Calculated properties

Q: What does r²SCAN+rVV10 give for a surface O atom (bonded to 2 Ti, and to Hf of the adsorbate; level with the adsorbate-free surface's top heavy atom; one of 2 alike) beside the adsorbed product of the step Hf(NMe2)4 → Hf(NMe2)3* + NMe2* on TiO₂(101) (anatase, clean surface) (coverage 0.86 per nm²) (remark: the product may have lower forms)?
A: The d_min(O–Ti) is 1.88 Å, the longest O–Ti bond is 2.06 Å and the d(O–Hf_ads) is 2.12 Å.